5-layer stack of BN in Ab Bc Ca Ab Ca stacking, anion positions in capital letters, lowest atomic plane first; optB86b-vdW (remark: not checked against measurements); atom-averaged electrostatic potential of layer 2 minus that of layer 1 (counting from the bottom): 163.2 mV; atom-averaged electrostatic potential of layer 3 minus that of layer 2 (counting from the bottom): 147.2 mV; atom-averaged electrostatic potential of layer 4 minus that of layer 3 (counting from the bottom): 138.6 mV; atom-averaged electrostatic potential of layer 5 minus that of layer 4 (counting from the bottom): -156.9 mV